{"compound": "melt-quenched amorphous InGaZnO4 (quench rate 3 K/ps)", "system": "Ga atom (bonded to 4 O; 2.91 Å from the defect) at an O vacancy holding two H (charge 0; as two H on metals; the missing O was bonded to 2 In and 1 Ga; nearest metals Ga at 1.9 Å, In at 2.0 Å, In at 2.5 Å, Zn at 3.1 Å and Ga at 3.4 Å)", "method": "r2SCAN", "remark": "not checked against measurements; a learned potential made the glass; with the core hole its sign may differ", "Ga 1s XPS binding energy shift (initial-state approximation) referenced to the mean of all Ga sites in the defect-free film [eV]": -0.21, "initial-state ΔBE(Ga 1s) vs. the same atom without the defect [eV]": 0.03}
{"compound": "amorphous Ga2O3", "system": "Ga atom (bonded to 4 O; 3.07 Å from the defect) at an O vacancy (charge +2; the missing O was bonded to 3 Ga; nearest metals Ga at 2.1 Å, Ga at 2.1 Å, Ga at 2.3 Å, Ga at 2.7 Å and Ga at 3.1 Å)", "method": "r2SCAN", "remark": "not checked against measurements; a learned potential made the glass; without the cell's charged background, about 0.2 eV higher per unit of positive charge; with the core hole its sign may differ", "Ga 1s XPS binding energy shift (initial-state approximation) referenced to the mean of all Ga sites in the defect-free film [eV]": 0.03, "initial-state ΔBE(Ga 1s) vs. the same atom without the defect [eV]": -0.07}
{"compound": "amorphous In-Ga-Zn-O (In:Ga:Zn = 1:3:2)", "system": "Ga atom (bonded to 4 O; 2.98 Å from the defect) at an O vacancy holding two H (charge +2; as one H on metal and a hydroxyl; the missing O was bonded to 2 Ga and 1 Zn; nearest metals Ga at 1.9 Å, Ga at 2.0 Å, Zn at 2.9 Å, Ga at 3.3 Å and Ga at 3.3 Å)", "method": "r2SCAN", "remark": "not checked against measurements; a learned potential made the glass; without the cell's charged background, about 0.2 eV higher per unit of positive charge; with the core hole its sign may differ", "Ga 1s XPS binding energy shift (initial-state approximation) referenced to the mean of all Ga sites in the defect-free film [eV]": 0.07, "initial-state ΔBE(Ga 1s) vs. the same atom without the defect [eV]": 0.29}
{"compound": "a-GaZnO (Ga:Zn = 2:1)", "system": "Ga atom (bonded to 4 O; 2.82 Å from the defect) at an O vacancy holding two H (charge +2; as one H on metal and a hydroxyl; the missing O was bonded to 3 Ga; nearest metals Ga at 1.6 Å, Ga at 2.0 Å, Ga at 2.7 Å, Ga at 3.4 Å and Ga at 3.4 Å)", "method": "r2SCAN", "remark": "not checked against measurements; a learned potential made the glass; includes a lasting rearrangement of the glass; without the cell's charged background, about 0.2 eV higher per unit of positive charge; with the core hole its sign may differ", "Ga 1s XPS binding energy shift (initial-state approximation) referenced to the mean of all Ga sites in the defect-free film [eV]": 0.33, "initial-state ΔBE(Ga 1s) vs. the same atom without the defect [eV]": 0.06}
{"compound": "a-InGaO (In:Ga = 1:1)", "system": "Ga atom (bonded to 4 O; 2.83 Å from the defect) at an O vacancy holding one H (charge +1; as H on metal; the missing O was bonded to 1 In and 2 Ga; nearest metals Ga at 1.8 Å, Ga at 2.2 Å, In at 2.5 Å, Ga at 2.8 Å and In at 3.6 Å)", "method": "r2SCAN", "remark": "not checked against measurements; a learned potential made the glass; without the cell's charged background, about 0.2 eV higher per unit of positive charge; with the core hole its sign may differ", "Ga 1s XPS binding energy shift (initial-state approximation) referenced to the mean of all Ga sites in the defect-free film [eV]": 0.17, "initial-state ΔBE(Ga 1s) vs. the same atom without the defect [eV]": 0.03}